Calculated properties

DFT-HSE06 predicts that a neutral Sn vacancy (site 2 of 3) in Sn3GeO8 (Cm) (36-atom cell) (remark: doubtful) has a calculated widest band gap in the vicinity of the Fermi level of 1.242 eV.

DFT-PBEsol gives Ti$_{3}$Te (Pm$\bar{3}$n) a near-Fermi-level density of states (DOS, window half-width ≈ 0.4 eV) of 1.348 states/eV per atom.

DFT-r2SCAN predicts that a S-on-Te substitution (site 2 of 2) in Pd$_{13}$Te$_{3}$ (Fd$\bar{3}$m) (1 in 6) has a substitutional energy of 0.81 eV.

SevenNet-0 (machine-learned potential) predicts that ZrSnSiGeO8 (I-4m2) has a Voigt–Reuss–Hill shear modulus of 79.39 GPa, a modulus of elasticity (Hill average) of 208.6 GPa, a C$_{11}$ of 323.7 GPa, a C$_{12}$ of 63.30 GPa, a C$_{13}$ of 131.3 GPa and a C$_{33}$ of 423.1 GPa.